First-principles data

Cs2KZrOH5 in I4mm, +0.5% uniaxial strain along [100] by HSE => computed smallest direct gap 3.759 eV
Au₂CdI₄ in I4̄2m, #121, in the Ag₂CdI₄ lattice by LDA+SOC (remark: without LO-TO splitting) => highest zone-center phonon frequency 146 cm-1
ScInW₂O₈ in P3̄m1, #164 by r²SCAN => mean electron effective mass 1.22 m_e
ε-tricobalt nitride, ε = +1.5% along [0001], all other strain components zero by GGA-PBEsol => density of states within about 0.2 eV of the Fermi level 1.212 states/eV per atom, spin polarisation near the Fermi level -46.00 %, largest spin moment on one atom 0.870 μB, energy relative to the unstrained cell 2.349 meV/atom, uniaxial stress, positive in tension 5.209 GPa